{"formula": "amorphous SiO2 with 4.1 OH per nm²", "case": "reaction O-H* + Ir(acac)3 → O-Ir(acac)2* + Hacac (Ir(acac)3 = tris(acetylacetonato)iridium) at a full inhibitor layer of (dimethylamino)trimethylsilane (bound by SiMe3(NMe2) + H* → SiC3H9* + C2H7N; 2.8 per nm²), less one molecule per cell,, 1.45 nm² cell", "xc": "optB88-vdW//r2SCAN+rVV10", "remark": "not checked against measurements; one patch of a glass that a learned potential made; the slab has a lower form", "reaction energy (from the separated reactants to the adsorbed products) [eV]": 0.01, "reaction energy (from the separated reactants to the separated products) [eV]": 1.08}
{"formula": "gaseous SiCl3(OMe)", "case": "name: trichloro(methoxy)silane", "xc": "ωB97M-V//ωB97X-D3(BJ)", "O 2p share of the orbital emptied by vertical ionization [%]": 54, "Cl 3p share of the orbital emptied by vertical ionization [%]": 29, "H 1s share of the orbital emptied by vertical ionization [%]": 10, "C 2p share of the orbital emptied by vertical ionization [%]": 6, "root-mean-square radius of the orbital emptied by vertical ionization [Å]": 1.9}